r²SCAN on HSE06 geometries gives Ta$_{\mathrm{Si}}$ in Si (charge 0, spin 1/2, about D2d symmetry, nucleus: Si with 4 Si at 2.36 Å, 6.66 Å from the atom with the most spin, mean of 8 alike) a Voronoi atomic spin population ρ of 0.000 electrons.